{"compound": "LiBa2CuAs2", "space_group": "P-6m2", "method": "r2SCAN+rVV10", "calculated direct gap E_g^dir [eV]": 0.80}
{"compound": "Bi3SbTe2", "space_group": "No. 15", "method": "r2SCAN+rVV10", "mean Bader basin volume V_Bader of Bi [Å3]": 30.3, "mean Bader basin volume V_Bader of Sb [Å3]": 32.8, "mean Bader basin volume V_Bader of Te [Å3]": 35.9}